Calculated properties

| Formula | System | Theory | Remark | Energy at the top of the reaction barrier, taking the isolated uncharged passivated site plus H<sub>2</sub>O in vacuum as zero [eV] |
|---|---|---|---|---|
| near-interface Si dangling bond with one Si–Si and two Si–O back bonds in a stack of SiO<sub>2</sub> on Si<sub>0.75</sub>Ge<sub>0.25</sub>(110) coherently strained to Si | 1.4 Å into the amorphous SiO2 from interface 1, total charge 0, reaction: Si-F + H2O → Si-OH + HF | DFT (r2SCAN) | one path at one site in one model; an end point may not be fully relaxed; more than one step, with one saddle converged; not checked against measurements | 1.09 |
| Si₂Ge≡Ge• centre near the SiO<sub>2</sub>/relaxed Si<sub>0.25</sub>Ge<sub>0.75</sub>(001) interface | 0.9 Å into the Si0.25Ge0.75 from interface 1, total charge 0, reaction: Ge-H + H2O → Ge-OH + H2 | r2SCAN+rVV10 | one path at one site in one model; an end point may not be fully relaxed; not checked against measurements | 1.39 |